Calculated properties

Co2RuNiCu3 [Fmm2] (I4mm order with 40% unlike pairs) was studied in DFT (r2SCAN) (remark: doubtful), where its total energy with respect to the Amm2-ordered phase equals 18.98 meV/atom.
Within N12, triclinic PbSnTe$_2$ [P1, No. 1] (remark: doubtful: it includes the strain energy of another functional's geometry) is found to have a total energy with respect to the Amm2-ordered phase of -0.695 meV/atom.
Within TPSSh, orthorhombic GaAlB$_2$As$_4$ [Imm2, No. 44] (remark: doubtful: it includes the strain energy of another functional's geometry) is found to have a total energy with respect to the Amm2-ordered phase of 30.90 meV/atom.
orthorhombic La$_3$Rh$_2$ZnGa$_2$ [Ima2, No. 46] was studied in HSE12s (remark: doubtful: it includes the strain energy of another functional's geometry), where its total energy with respect to the Amm2-ordered phase equals -1.290 meV/atom.
Within HSE12, Sn2GeSi5 [P1] (remark: doubtful: it includes the strain energy of another functional's geometry) is found to have a total energy with respect to the Amm2-ordered phase of 5.888 meV/atom.
Within LDA (VWN), orthorhombic CdPb$_3$SSe$_3$ [Immm, No. 71] (Imm2 chemical order, 42% hetero-pairs) (remark: doubtful: it includes the strain energy of another functional's geometry) is found to have a total energy with respect to the Amm2-ordered phase of -0.588 meV/atom.
orthorhombic Mg$_2$Cd$_2$S$_3$Se [Cmm2, No. 35] was studied in DFT-PBEsol, where its total energy with respect to the Amm2-ordered phase equals -0.839 meV/atom.
monoclinic W$_2$Ru$_4$IrPt [C2, No. 5] (C2-type ordering) was studied in SG4 (remark: doubtful: it includes the strain energy of another functional's geometry), where its total energy with respect to the Amm2-ordered phase equals -2.363 meV/atom.